Calculated properties

We ran BEEF-vdW on rev-vdW-DF2 geometries on an ordered monolayer of the phosphonic acid C10H6F17O3P (R-PO(OH)2 → RPO3H* + H*, R = 1H,1H,2H,2H-perfluorodecyl, H* on a surface anion) on bare (101) surface of anatase TiO$_{2}$ (remark: not checked against measurements; a small difference, which magnifies errors) and found that its reaction energy per additional molecule as coverage goes from 2.07 to 2.58 nm⁻² (negative if favourable) is -3.1 eV and its reaction energy per additional molecule as coverage goes from 2.58 to 3.45 nm⁻² (negative if favourable) is -2.7 eV.
We ran HSE06-D3(BJ)//r2SCAN+rVV10 on the etch step (*Si)3SiH + CF2(g) → (*Si)2SiH-CF2-*Si (CF2 inserting into the Si-Si back bond) on Si(111) with one H on each top Si atom (1.15 nm² cell) (remark: not checked against measurements) and found that its adsorption energy before reaction (negative if bound) is -0.12 eV and its reaction energy from the separated reactants to the product is -1.12 eV.
We ran LAK with a full core hole on r2SCAN geometries on an O atom (neighbours In at 2.13 Å (which has 6 O), Ga at 2.13 Å (5 O), In at 2.16 Å (6 O), In at 2.17 Å (6 O)) in amorphous multicomponent oxide with In, Ga and Zn cations in a mole ratio of 3:1:1 (defect-free, quenched sample 1, 1 eV broadening, energy scale calibrated to ZnO's measured peak) (remark: such values missed their lab check; a learned potential made the glass) and found that its photon energy at which the O K-edge absorption cross section first reaches 0.25 Mb is 531.74 eV, its O K-edge XAS centroid (528–548 eV) is 538.35 eV, its location of the 1st of 3 maxima in the O K-edge absorption cross-section is 533.8 eV, its energy of the 2nd of 3 maxima in the oxygen K-edge X-ray absorption spectrum is 538.8 eV and its O K-edge photoabsorption peak location (no. 3 of 3) is 540.6 eV.
We ran binary-encounter-Bethe (BEB) theory on Hartree-Fock orbitals with an ωB97M-V threshold on gaseous CoBr2 (name: cobalt dibromide) (remark: not checked against measurements; Hartree-Fock's electronic state may differ from DFT's) and found that its total electron impact ionisation cross-section at 12 eV is 0.320 Å², its total electron impact ionisation cross-section at 15 eV is 2.21 Å², its total electron impact ionisation cross-section at 20 eV is 4.92 Å², its total electron impact ionisation cross-section at 30 eV is 8.09 Å², its total electron impact ionisation cross-section at 50 eV is 10.4 Å² and its total electron impact ionisation cross-section at 70 eV is 10.6 Å².
We ran HSE06+rVV10 on r2SCAN+rVV10 geometries on Pt single atom on freestanding 1H-MoS$_{2}$ (monolayer) with a 21.8° tilt grain boundary of 5-7 dislocation cores and S-S bonds (remark: not checked against measurements; leaving the opening costs more) and found that its ΔE‡ for passage through the sheet, relative to the landing site is 1.07 eV and its E$_{b}$ for penetration through the sheet, from the most stable site is 2.13 eV.
When interstitial H near the interface in model 2 of a-SiO$_{2}$ on a-InGaZnO$_{4}$ (2.0 Å into the amorphous SiO2 from interface 2, bonded to 1 O at charge +1, bonded to 1 Ga + 1 In at charge -1) is calculated with r2SCAN meta-GGA (remark: one site in one model; one charge is only metastable; its depth differs with its charge; the same calculation in HSE06 missed its lab check), the (+1/-1) charge transition level above the a-InGaZnO$_{4}$ VBM is 2.51 eV.
We ran r2SCAN+rVV10 on a gain peak (mostly the antisymmetric C-H stretch of CH3 bonded to N; the higher in wavenumber of 2 such) in the infrared difference spectrum (after less before, reacting groups only, field normal to the surface, 20 cm-1 line width) of the step O-H* + HfCp(NMe2)3 → O-Hf(C5H5)(NMe2)2* + HNMe2 on α-cristobalite SiO$_{2}$(101) surface with 4.9 single silanol groups per nm² (1.6 nm² cell) (remark: such values missed their lab check in r2SCAN+rVV10; the product may have lower forms) and found that its harmonic vibrational wavenumber ν̃ is 3109 cm^-1.
We ran r2SCAN meta-GGA on an O atom (neighbours In at 2.10 Å (which has 5 O), In at 2.11 Å (5 O), In at 2.17 Å (6 O); H at 2.09 Å; 2.09 Å from the defect) at interstitial H (charge 0; as H on metal; nearest metals Zn at 1.8 Å, Ga at 2.6 Å, Zn at 2.8 Å, In at 2.8 Å and In at 3.1 Å) in amorphous multicomponent oxide with In, Ga and Zn cations in a mole ratio of 4:2:3 (remark: a learned potential made the glass; the structure isn't a minimum in HSE06; this form is never the stable one in HSE06) and found that its isotropic ¹⁷O hyperfine constant a$_{iso}$ is -47.2 MHz, its ¹⁷O HFC tensor principal value of least magnitude is -30.9 MHz, its ¹⁷O HFC tensor principal value of intermediate magnitude is -31.1 MHz and its ¹⁷O hyperfine coupling A$_{zz}$ (largest-magnitude principal value) is -79.7 MHz.
When a Cl atom (bonded to Si, and to Cu of the surface) of intact adsorbed SiMe3Cl on uncovered (111) face of copper (coverage 1.14 per nm²) is calculated with PBEsol ΔSCF on r2SCAN+rVV10 geometries (remark: not checked against measurements; the hole is probably overscreened in this small cell), the core-level Cl 2p3/2 binding-energy shift (relative to Cl bonded to Si in gaseous SiMe3Cl, after adding the adsorbate-free surface's work function) is -0.82 eV.
When dissociative ionization of gaseous AlCl2(NCO) to AlCl2⁺ + NCO + 2e⁻ by electron impact is calculated with r2SCAN-D4//ωB97X-D3(BJ) (remark: not checked against measurements), the thermochemical threshold at 0 K is 12.95 eV.
When In-doped wurtzite Al$_{0.75}$Sc$_{0.25}$N with In on 2.08% of cation sites (stress-free, one quasi-random Al35Sc12InN48 cell, single domain) is calculated with r2SCAN+rVV10 (remark: not checked against measurements), the elastic constant C$_{11}$ is 328 GPa, the elastic constant C$_{12}$ is 147 GPa, the elastic constant C$_{13}$ is 129 GPa, the elastic constant C$_{33}$ is 252 GPa and the elastic constant C$_{44}$ is 103 GPa.
When a shorted capacitor of tetragonal (P4mm) PbTiO3 (001) between Pt(001) electrodes (17 cation planes thick, ending in PbO, at -2% biaxial strain, fcc Pt strained to fit the film, abrupt single-domain model) is calculated with LDA on r2SCAN+rVV10 geometries (remark: the same calculation in r2SCAN+rVV10 missed its lab check; includes any change in the interface's bonding), the change in electron Schottky barrier height on polarization reversal (P away from minus toward the electrode) is 0.62 eV.